Ra(OH)Cl·2H2O (P4/nmm) by r²SCAN+rVV10 → energy above hull 0.0 meV/atom, cohesive energy 3.93 eV/atom, density 4.37 g/cm³, formation energy with spin-orbit coupling -1.604 eV/atom
Co2O24P6Ti3V (P1) by r²SCAN+U → electrons per atom (filled shells, P 3p) 1.0, band centre from the valence band top (filled shells, P 3p) -7.63 eV, electrons per atom (filled shells, O 2p) 5.0, band centre from the valence band top (filled shells, O 2p) -5.38 eV
As2PtSe3Y6 (C2/m) by r²SCAN → states at the Fermi level per eV per atom of its element (Y 4d) 0.73, states at the Fermi level per eV per atom of its element (Pt 5d) 0.10, states at the Fermi level per eV per atom of its element (As 4s) 0.003, states at the Fermi level per eV per atom of its element (As 4p) 0.074, states at the Fermi level per eV per atom of its element (Se 4p) 0.077
CoPO4 (cobalt(III) phosphate) (Pna21) by r²SCAN+U → bulk modulus 5 GPa
CoLaMgY2 (P4/mmm) by r²SCAN → absorption of a small sphere in water (400 to 700 nm) 23 μm²/μm³, absorption of a small sphere in water (700 to 1350 nm) 5.9 μm²/μm³
C10H14B2CdCl4N2O4 (P-1) by r²SCAN+rVV10 → electrons per atom (filled shells, N 2p) 3.5, band centre from the valence band top (filled shells, N 2p) -6.94 eV, electrons per atom (filled shells, H 1s) 0.6, band centre from the valence band top (filled shells, H 1s) -6.43 eV, electrons per atom (filled shells, Cd 4d) 10, band centre from the valence band top (filled shells, Cd 4d) -6.27 eV
BiOS (I4/mmm) by GW (G0W0@r²SCAN) → theoretical band gap 1.15 eV
AlAu4CaY2 (R-3m) by r²SCAN → electrons per atom (filled shells, Y 4d) 2.3, band centre from the Fermi level (filled shells, Y 4d) -2.78 eV, electrons per atom (filled shells, Au 5d) 9.6, band centre from the Fermi level (filled shells, Au 5d) -4.99 eV, electrons per atom (filled shells, Al 3p) 2.6, band centre from the Fermi level (filled shells, Al 3p) -3.10 eV